Simulation summary

a single Mg adatom on Mo(110) / transition-state theory on RPBE with r2SCAN+rVV10's prefactor (remark: the same calculation in r2SCAN+rVV10 missed its lab check on barriers; only a scale, as the barrier is under 3 kT) / rate per path of hopping in the easiest direction (400 °C) 1.4e+11 s⁻¹
Fe monomer on Ni(111) / transition-state theory on r2SCAN+rVV10 with RPBE's prefactor (remark: this method missed its lab check on barriers; only a scale, as the barrier is under 3 kT) / rate per path of hopping in the easiest direction (250 °C) 2.5e+11 s⁻¹ / rate per path of hopping in the easiest direction (400 °C) 4.2e+11 s⁻¹
a single Rh adatom on Rh(111) with a quarter monolayer of I / transition-state theory on r2SCAN+rVV10 (remark: not checked against measurements; the program warned about an electronic state; the slab's magnetism may be an artefact; the added element's arrangement is assumed; the prefactor is assumed, and may be tenfold off) / rate per path of hopping in the easiest direction (25 °C) 4.5e+06 s⁻¹ / rate per path of hopping in the easiest direction (100 °C) 9.7e+07 s⁻¹ / rate per path of hopping in the easiest direction (250 °C) 3.5e+09 s⁻¹ / rate per path of hopping in the easiest direction (400 °C) 2.7e+10 s⁻¹
lone W adatom on 1.5% biaxially compressed Cu(111) / transition-state theory on r2SCAN+rVV10 (remark: not checked against measurements; only a scale, as the barrier is under 3 kT) / rate per path of hopping in the easiest direction (25 °C) 6.3e+11 s⁻¹ / rate per path of hopping in the easiest direction (100 °C) 7.3e+11 s⁻¹ / rate per path of hopping in the easiest direction (250 °C) 8.5e+11 s⁻¹ / rate per path of hopping in the easiest direction (400 °C) 9.3e+11 s⁻¹
a single Ni adatom on one layer of pseudomorphic Ni on Co(0001) / transition-state theory on RPBE (remark: not checked against measurements; the added element's arrangement is assumed; only a scale, as the barrier is under 3 kT) / rate per path of hopping in the easiest direction (100 °C) 1.3e+11 s⁻¹ / rate per path of hopping in the easiest direction (250 °C) 2.8e+11 s⁻¹ / rate per path of hopping in the easiest direction (400 °C) 4.5e+11 s⁻¹
a single W adatom on one layer of pseudomorphic Ag on Ru(0001) / transition-state theory on PBEsol with r2SCAN+rVV10's prefactor (remark: not checked against measurements; the adatom is metastable, as it's lower once it enters or rearranges the surface; the added element's arrangement is assumed; only a scale, as the barrier is under 3 kT) / rate per path of hopping in the easiest direction (25 °C) 3.2e+11 s⁻¹ / rate per path of hopping in the easiest direction (100 °C) 4e+11 s⁻¹ / rate per path of hopping in the easiest direction (250 °C) 5.3e+11 s⁻¹ / rate per path of hopping in the easiest direction (400 °C) 6.1e+11 s⁻¹
lone Cr adatom on Ti-terminated TiN(111) with nothing else adsorbed / transition-state theory on rev-vdW-DF2 (remark: the same calculation in r2SCAN+rVV10 missed its lab check on barriers; the program warned about an electronic state; only a scale, as the barrier is under 3 kT) / rate per path of hopping in the easiest direction (250 °C) 1.5e+11 s⁻¹ / rate per path of hopping in the easiest direction (400 °C) 2.7e+11 s⁻¹
one Rh atom adsorbed on (2×1)-O/W(110) with 1/2 ML O at 3-fold hollow sites / transition-state theory on RPBE with r2SCAN+rVV10's prefactor (remark: the same calculation in r2SCAN+rVV10 missed its lab check on barriers; the adatom is metastable, as it's lower once it enters or rearranges the surface) / rate per path of hopping in the easiest direction (25 °C) 0.0015 s⁻¹ / rate per path of hopping in the easiest direction (100 °C) 1.7 s⁻¹ / rate per path of hopping in the easiest direction (250 °C) 5400 s⁻¹ / rate per path of hopping in the easiest direction (400 °C) 460000 s⁻¹
a single Pt adatom on one layer of pseudomorphic Pt on Ir(111) / transition-state theory on r2SCAN+rVV10 (remark: not checked against measurements; the added element's arrangement is assumed) / rate per path of hopping in the easiest direction (25 °C) 4.9e+07 s⁻¹ / rate per path of hopping in the easiest direction (100 °C) 4e+08 s⁻¹ / rate per path of hopping in the easiest direction (250 °C) 4.4e+09 s⁻¹ / rate per path of hopping in the easiest direction (400 °C) 1.7e+10 s⁻¹
a single Pt adatom on Pt(111) under 3% of biaxial compression / transition-state theory on RPBE with r2SCAN+rVV10's prefactor (remark: not checked against measurements) / rate per path of hopping in the easiest direction (25 °C) 1.1e+08 s⁻¹ / rate per path of hopping in the easiest direction (100 °C) 7.7e+08 s⁻¹ / rate per path of hopping in the easiest direction (250 °C) 7.4e+09 s⁻¹ / rate per path of hopping in the easiest direction (400 °C) 2.6e+10 s⁻¹
graphene-supported single Ti adatom / transition-state theory on r2SCAN+rVV10 (remark: this method missed its lab check on barriers) / rate per path of hopping in the easiest direction (25 °C) 4e+07 s⁻¹ / rate per path of hopping in the easiest direction (100 °C) 5.1e+08 s⁻¹ / rate per path of hopping in the easiest direction (250 °C) 9.4e+09 s⁻¹ / rate per path of hopping in the easiest direction (400 °C) 4.7e+10 s⁻¹
isolated Mo adatom on Ta(110) whose top layer contains Cr at a fraction of 1/4 / transition-state theory on PBEsol (remark: not checked against measurements; the added element's arrangement is assumed) / rate per path of hopping in the easiest direction (25 °C) 3.8e-17 s⁻¹ / rate per path of hopping in the easiest direction (100 °C) 2.3e-11 s⁻¹ / rate per path of hopping in the easiest direction (250 °C) 9.1e-05 s⁻¹ / rate per path of hopping in the easiest direction (400 °C) 0.42 s⁻¹
lone molybdenum adatom on otherwise adsorbate-free β-Mo₂N(001) / transition-state theory on r2SCAN+rVV10 with rev-vdW-DF2's prefactor (remark: this method missed its lab check on barriers; the adatom is metastable, as it's lower once it enters or rearranges the surface; the slab's magnetism may be an artefact) / rate per path of hopping in the easiest direction (25 °C) 10 s⁻¹ / rate per path of hopping in the easiest direction (100 °C) 1800 s⁻¹ / rate per path of hopping in the easiest direction (250 °C) 700000 s⁻¹ / rate per path of hopping in the easiest direction (400 °C) 1.9e+07 s⁻¹
a single Cu adatom on Ag(111) / transition-state theory on PBEsol with r2SCAN+rVV10's prefactor (remark: the same calculation in r2SCAN+rVV10 missed its lab check on barriers) / rate per path of hopping in the easiest direction (25 °C) 6.7e+10 s⁻¹
a single Cl adatom on monolayer WSe2 / transition-state theory on r2SCAN+rVV10 (remark: this method missed its lab check on barriers; the prefactor is assumed, and may be tenfold off) / rate per path of hopping in the easiest direction (25 °C) 3.9e+10 s⁻¹ / rate per path of hopping in the easiest direction (100 °C) 1.4e+11 s⁻¹
a single Mo adatom on Pd(100) / transition-state theory on RPBE with PBEsol's prefactor (remark: the same calculation in r2SCAN+rVV10 missed its lab check on barriers; the adatom is metastable, as it's lower once it enters or rearranges the surface; the program warned about an electronic state; functionals disagree on its spin; the slab's magnetism may be an artefact) / rate per path of hopping in the easiest direction (25 °C) 5.1e-14 s⁻¹ / rate per path of hopping in the easiest direction (100 °C) 8.7e-09 s⁻¹ / rate per path of hopping in the easiest direction (250 °C) 0.0080 s⁻¹ / rate per path of hopping in the easiest direction (400 °C) 16 s⁻¹
single Rh adatom on bare CoSi2(111), ending in a Si-Co-Si trilayer / transition-state theory on r2SCAN+rVV10 (remark: this method missed its lab check on barriers) / rate per path of hopping in the easiest direction (25 °C) 4.8e-21 s⁻¹ / rate per path of hopping in the easiest direction (100 °C) 2.2e-14 s⁻¹ / rate per path of hopping in the easiest direction (250 °C) 8.7e-07 s⁻¹ / rate per path of hopping in the easiest direction (400 °C) 0.014 s⁻¹
adsorbed Pd monomer on fully H-capped Si(111) (one H per topmost Si) / transition-state theory on HSE06//r2SCAN+rVV10 with r2SCAN+rVV10's prefactor (remark: the same calculation in r2SCAN+rVV10 missed its lab check on barriers; it lies within the top layers, so is no ordinary adatom) / rate per path of hopping in the easiest direction (25 °C) 8.2e+06 s⁻¹ / rate per path of hopping in the easiest direction (100 °C) 1.1e+08 s⁻¹ / rate per path of hopping in the easiest direction (250 °C) 2.3e+09 s⁻¹ / rate per path of hopping in the easiest direction (400 °C) 1.2e+10 s⁻¹
single Os atom adsorbed on monolayer MoS₂ / transition-state theory on PBEsol with r2SCAN+rVV10's prefactor (remark: the same calculation in r2SCAN+rVV10 missed its lab check on barriers) / rate per path of hopping in the easiest direction (25 °C) 2.8e-14 s⁻¹ / rate per path of hopping in the easiest direction (100 °C) 7e-09 s⁻¹ / rate per path of hopping in the easiest direction (250 °C) 0.010 s⁻¹ / rate per path of hopping in the easiest direction (400 °C) 26 s⁻¹
single Cu atom adsorbed on monolayer MoTe₂ / transition-state theory on r2SCAN+rVV10 (remark: this method missed its lab check on barriers) / rate per path of hopping in the easiest direction (25 °C) 1.8e+06 s⁻¹ / rate per path of hopping in the easiest direction (100 °C) 3.7e+07 s⁻¹ / rate per path of hopping in the easiest direction (250 °C) 1.2e+09 s⁻¹ / rate per path of hopping in the easiest direction (400 °C) 7.8e+09 s⁻¹